According to r2SCAN+rVV10, K3At2Cl in P-3m1, no. 164 has an electron effective mass m* of 0.32 m_e. At the DFT (r2SCAN) level, CrFe2Ir in I4/mmm shows an average Bader volume of Cr of 10.3 Å3, an average Bader volume of Fe of 11.2 Å3 and an average Bader volume of Ir of 19.4 Å3. According to DFT (r2SCAN), NaSc(HPO4)2 in Cc, no. 9 has a number of 3d electrons per scandium atom in filled states of 1.1, a normalized first moment of the occupied Sc 3d projected density of states about the VBM of -3.27 eV, a number of 1s electrons per hydrogen atom in filled states of 0.4, a normalized first moment of the occupied H 1s projected density of states about the VBM of -7.29 eV, a number of 3p electrons per phosphorus atom in filled states of 1.1 and a normalized first moment of the occupied P 3p projected density of states about the VBM of -4.92 eV. At the hybrid DFT (HSE06) level, Ag6SbF12 in R-3, no. 148 shows a computed band-gap energy of 0.00 eV.